DFT results

## TlPS3 [Immm]
GGA-PBEsol results
remark: without LO-TO splitting
maximum zone-center phonon frequency (no LO-TO splitting): 631 cm^-1

## manganese monoboride [Cmcm]
GGA-PBEsol results
remark: without LO-TO splitting
maximum zone-center phonon frequency (no LO-TO splitting): 752 cm^-1

## Heusler TiRu2Ga
SevenNet-l3i5 (machine-learned potential) results
remark: without LO-TO splitting
maximum zone-center phonon frequency (no LO-TO splitting): 221 cm^-1

## ZrCuInAl [Pmmm]
GGA-PBEsol results
remark: without LO-TO splitting
maximum zone-center phonon frequency (no LO-TO splitting): 329 cm^-1

## BaTl2Te4 [P4/nbm]
GGA-PBEsol results
remark: without LO-TO splitting
maximum zone-center phonon frequency (no LO-TO splitting): 149 cm^-1

## WNbMoAl [P4mm]
GGA-PBEsol results
remark: without LO-TO splitting
maximum zone-center phonon frequency (no LO-TO splitting): 327 cm^-1

## ordered Mg0.25Cd0.75Se0.25Te0.75 [Pmm2], +1% uniaxial deformation along [010]
r²SCAN results
remark: without LO-TO splitting
maximum zone-center phonon frequency (no LO-TO splitting): 263 cm^-1

## Mg2Cd5STe6 [R3m]
PET-OMat-S (machine-learned potential) results
remark: without LO-TO splitting
maximum zone-center phonon frequency (no LO-TO splitting): 342 cm^-1

## WTiSi2C4 [P3m1]
MACE-MPA-0 (machine-learned potential) results
remark: without LO-TO splitting
maximum zone-center phonon frequency (no LO-TO splitting): 715 cm^-1

## Na3In2GaO6 [C2/m]
SevenNet-l3i5 (machine-learned potential) results
remark: without LO-TO splitting
maximum zone-center phonon frequency (no LO-TO splitting): 497 cm^-1

## Sr4GeS5 [I4], under an applied pressure of 2 GPa
r²SCAN results
remark: without LO-TO splitting
maximum zone-center phonon frequency (no LO-TO splitting): 272 cm^-1

## Zr2RuIn [P4/mmm], under an applied pressure of 16 GPa
vdW-DF2 results
remark: without LO-TO splitting
maximum zone-center phonon frequency (no LO-TO splitting): 219 cm^-1

## titanium phosphide [Fm-3m], same cell size and shape as AlP
PET-OMat-S (machine-learned potential) results
remark: without LO-TO splitting
maximum zone-center phonon frequency (no LO-TO splitting): 320 cm^-1

## TiPd5P [P4/mmm]
GGA-PBEsol results
remark: without LO-TO splitting
maximum zone-center phonon frequency (no LO-TO splitting): 337 cm^-1

## AlScGe2O7 [C2]
GGA-PBEsol results
remark: without LO-TO splitting
maximum zone-center phonon frequency (no LO-TO splitting): 918 cm^-1

## Y2Ir2Cu [Immm]
r²SCAN results
remark: without LO-TO splitting
maximum zone-center phonon frequency (no LO-TO splitting): 207 cm^-1

## MgSrRh4 [F-43m]
PET-OMAD-S (machine-learned potential) results
remark: without LO-TO splitting
maximum zone-center phonon frequency (no LO-TO splitting): 278 cm^-1

## Rh2ZnAl [Fm-3m], +2% uniaxial deformation along [001]
GGA-PBEsol results
remark: without LO-TO splitting
maximum zone-center phonon frequency (no LO-TO splitting): 302 cm^-1

## ZrCoGe [P4/nmm]
GGA-PBEsol results
remark: without LO-TO splitting
maximum zone-center phonon frequency (no LO-TO splitting): 297 cm^-1

## Na2HgTe2 [I4/mmm]
MACE-MPA-0 (machine-learned potential) results
remark: without LO-TO splitting
maximum zone-center phonon frequency (no LO-TO splitting): 192 cm^-1

## CsAcSeTe [R3m], -2.4% [0001] uniaxial strain, lateral dimensions fixed
r²SCAN results
remark: without LO-TO splitting
maximum zone-center phonon frequency (no LO-TO splitting): 131 cm^-1

## Cs2YbCl4 [I4/mmm], +1.5% (001) biaxial strain
HSE results
remark: without LO-TO splitting
maximum zone-center phonon frequency (no LO-TO splitting): 206 cm^-1

## TaCrC [P3m1]
GGA-PBEsol results
remark: without LO-TO splitting
maximum zone-center phonon frequency (no LO-TO splitting): 685 cm^-1

## AgMnO2 [C2/m]
GGA-PBEsol results
remark: not the ground state; without LO-TO splitting
maximum zone-center phonon frequency (no LO-TO splitting): 591 cm^-1